Calculated properties

At the PBEsol level, K3SbS4 (space group Cmc2_1) shows a calculated energy gap of 2.17 eV.